DFT (r2SCAN) run on oxygen vacancy with 2 incorporated hydrogen atoms near the interface of amorphous HfO2 on amorphous InGaZn4O7, at a depth of 0.9 Å in amorphous InGaZn4O7 from interface 2 (remark: one site in one model; one charge is only metastable; includes a wider rearrangement of the stack; the same calculation in HSE06 missed its lab check) finished: transition level above valence band of amorphous InGaZn4O7 (+2/0) = 2.56 eV